Calculations on monoclinic CuTa2Te4 [Pm] with r2SCAN+rVV10 yield a formation energy from the elements of -0.34 eV/atom.